{"compound": "single W adatom at a type-A step edge (square microfacet) of Ir(111)", "method": "transition-state theory on RPBE with r2SCAN+rVV10's prefactor", "remark": "the same calculation in r2SCAN+rVV10 missed its lab check on barriers", "rate per path of descending the step by a hop (25 °C) [s⁻¹]": 8.8e-07, "rate per path of descending the step by a hop (100 °C) [s⁻¹]": 0.0047, "rate per path of descending the step by a hop (250 °C) [s⁻¹]": 83, "rate per path of descending the step by a hop (400 °C) [s⁻¹]": 19000}